First-principles data

formula & functional & remark & conduction band offset ΔE_c (positive if lower in GeSb2Te4) [eV] \\
\hline
ZnS(110) (F-43m)/GeSb2Te4(0001) (R-3m) stack & r2SCAN+rVV10 with HSE06 band edges & this method missed its lab check & 1.36 \\